DFT results

product complex of the gas-phase silylation Ir(EtCp)(cod) + SiH4 → Ir(SiH3)(cod) + EtCpH, singlet; EtCpH: 1-ethylcyclopentadiene, cod: 1,5-cyclooctadiene by ωB97X-D3(BJ) -> Ir-C distance (bond that the reaction breaks) 2.15 Å, Ir-C Mayer bond order (bond that the reaction breaks) 2.13, H-Si distance (bond that the reaction breaks) 2.64 Å, H-Si Mayer bond order (bond that the reaction breaks) 0.00, Ir-Si distance (bond that the reaction forms) 2.38 Å, Ir-Si Mayer bond order (bond that the reaction forms) 0.86
the transition state of the gas-phase protolysis Ir(EtCp)(chd) + CH3OH → Ir(CH3O)(chd) + EtCpH, singlet path; EtCpH: 1-ethylcyclopentadiene, chd: 1,3-cyclohexadiene by ωB97X-D3(BJ) -> Ir-C distance (breaking bond) 2.31 Å, Ir-C Mayer bond order (breaking bond) 0.93, H-O distance (breaking bond) 1.21 Å, H-O Mayer bond order (breaking bond) 0.43, Ir-O distance (forming bond) 2.04 Å, Ir-O Mayer bond order (forming bond) 0.47
gaseous IrMeCl2⁺, quartet, cation of: dichloro(methyl)iridium by ωB97X-D3(BJ) (remark: a ground state's spin is unsure) -> Ir-C distance 2.046 Å, Ir-Cl distance (center to ligand) 2.155 Å, C-Ir-Cl angle 99 degrees, Cl-Ir-Cl angle 159 degrees
the gas-phase silylation Ir(EtCp)(chd) + SiH4 → Ir(SiH3)(chd) + EtCpH, EtCpH: 1-ethylcyclopentadiene, chd: 1,3-cyclohexadiene by ωB97X-D3(BJ) -> Ir-C distance (reacting bond in the first reactant) 2.19 Å, Ir-C Mayer bond order (reacting bond in the first reactant) 2.12, Hirshfeld charge on the Ir in the first reactant 0.15 e, H-Si distance (reacting bond in the second reactant) 1.48 Å, H-Si Mayer bond order (reacting bond in the second reactant) 0.96
product complex of the gas-phase protolysis Ir(EtCp)(chd) + N2H4 → Ir(NH2NH)(chd) + EtCpH, singlet; EtCpH: 1-ethylcyclopentadiene, chd: 1,3-cyclohexadiene by ωB97X-D3(BJ) -> Ir-C distance (bond that the reaction breaks) 2.18 Å, Ir-C Mayer bond order (bond that the reaction breaks) 1.21, H-N distance (bond that the reaction breaks) 2.42 Å, H-N Mayer bond order (bond that the reaction breaks) 0.00, Ir-N distance (bond that the reaction forms) 2.07 Å, Ir-N Mayer bond order (bond that the reaction forms) 1.18
transition state of the gas-phase ligand exchange Ir(EtCp)(chd) + AlCl3 → Ir(chd)Cl + Al(EtCp)Cl2, singlet path, step 1 of 2; chd: 1,3-cyclohexadiene by ωB97X-D3(BJ) -> Ir-C distance (bond that the reaction breaks) 2.16 Å, Ir-C Mayer bond order (bond that the reaction breaks) 1.43, Al-Cl distance (bond that the reaction breaks) 2.16 Å, Al-Cl Mayer bond order (bond that the reaction breaks) 0.95, Ir-Cl distance (bond that the reaction forms) 2.87 Å, Ir-Cl Mayer bond order (bond that the reaction forms) 0.19
gaseous Ir(CO)4⁻, singlet, anion of: tetracarbonyliridium by ωB97X-D3(BJ) -> Ir-C distance (center to ligand) 1.908 Å, smallest C-Ir-C angle 109 degrees, largest C-Ir-C angle 110 degrees
transition state of the gas-phase protolysis Ir(C2H4)2Cp + CH3OH → Ir(C2H4)2(CH3O) + CpH, singlet-state reaction by ωB97X-D3(BJ) -> Ir-C distance (breaking bond) 2.31 Å, Ir-C Mayer bond order (breaking bond) 0.75, H-O distance (breaking bond) 1.38 Å, H-O Mayer bond order (breaking bond) 0.25, Ir-O distance (forming bond) 2.03 Å, Ir-O Mayer bond order (forming bond) 0.48
transition state of the gas-phase silylation Ir(EtCp)(cod) + SiH4 → Ir(SiH3)(cod) + EtCpH, singlet path, step 1 of 2; EtCpH: 1-ethylcyclopentadiene, cod: 1,5-cyclooctadiene by ωB97X-D3(BJ) -> Ir-C distance (bond that the reaction breaks) 2.17 Å, Ir-C Mayer bond order (bond that the reaction breaks) 1.60, H-Si distance (bond that the reaction breaks) 1.50 Å, H-Si Mayer bond order (bond that the reaction breaks) 0.82, Ir-Si distance (bond that the reaction forms) 2.97 Å, Ir-Si Mayer bond order (bond that the reaction forms) 0.19
intermediate of the gas-phase silylation Ir(C2H4)2Cp + SiH4 → Ir(C2H4)2(SiH3) + CpH, S = 0, its only reacting bonds being the original Ir–C and the newly formed Ir–Si by ωB97X-D3(BJ) -> Ir-C distance (bond that the reaction breaks) 2.20 Å, Ir-C Mayer bond order (bond that the reaction breaks) 1.20, H-Si distance (bond that the reaction breaks) 2.35 Å, H-Si Mayer bond order (bond that the reaction breaks) 0.13, Ir-Si distance (bond that the reaction forms) 2.33 Å, Ir-Si Mayer bond order (bond that the reaction forms) 0.97